Simulation summary

When HfTa3 (Cmmm, No. 65) (ε_[001] = +3%, uniaxial) is calculated with DFT-PBE, the density of states within about 0.2 eV of the Fermi level is 1.501 states/eV per atom.
When Al2PAs (P3m1) (+2% biaxial strain in the (0001) plane) is calculated with DFT (LDA), the lattice constant a is 3.989 Å, the lattice constant c is 18.95 Å, the density is 3.049 g/cm³, the mean distance to the nearest neighbour is 2.392 Å, the shortest distance from Al to its first shell of neighbours is 2.356 Å and the longest distance from Al to its first shell of neighbours is 2.442 Å.
When PdNiGeSi (Pm, No. 6) is calculated with SevenNet-0 (machine-learned potential), the bulk modulus is 149 GPa.
We ran GFN1-xTB (tight binding) on GeSi5N8 (Pm) (-3% biaxial strain in the (010) plane) and found that its mean electron mass is 0.81 m_e.
We ran PBE0 on spinel CdIn2O4 (Fd-3m) (+2.25% biaxial strain in the (110) plane) and found that its theoretical smallest direct gap is 2.924 eV.
We ran DFT-PBE on SnSi3C4 (P3m1, No. 156) ((0001)-plane biaxial strain: +1.5%) and found that its strain normal to the (0001) plane is -0.341 %.
When In2MnPbTe4 (I-42m, No. 121) is calculated with DFT-PBE, the density of states within about 0.4 eV of the Fermi level is 0.453 states/eV per atom and the largest spin moment on one atom is 3.931 μB.
When Cd2SSe (P-4m2, No. 115) ((110)-plane biaxial strain: +1.5%) is calculated with HSE06@PBE, the theoretical band gap is 1.42 eV.
When NbMoS3Se (P3m1) (+1% uniaxial strain along [1-100]) is calculated with PBE+D3(BJ), the lattice constant a is 3.280 Å, the lattice constant c is 12.06 Å, the density is 5.412 g/cm³, the mean distance to the nearest neighbour is 2.453 Å, the shortest distance from Se to its first shell of neighbours is 2.534 Å and the longest distance from Se to its first shell of neighbours is 2.542 Å.
Measurements on LiPO3 (phase not stated) find a density of 2.55 g/cm³ (powder, 293 K). When LiPO3 (R3m) is calculated with rev-vdW-DF2, the density is 1.829 g/cm³, the mean distance to the nearest neighbour is 1.562 Å, the lattice constant a is 5.623 Å, the lattice constant c is 8.543 Å and the mean distance from the Li site to its 3 nearest neighbours is 1.870 Å.
We ran DFT-PBE on chalcopyrite CuGaTe2 ((001)-plane biaxial strain: -0.8%) (remark: without LO-TO splitting) and found that its top optical phonon is 197 cm-1.
When Be4I5Br3 (P1, No. 1) is calculated with revPBE+D3(BJ), the theoretical band gap is 4.37 eV.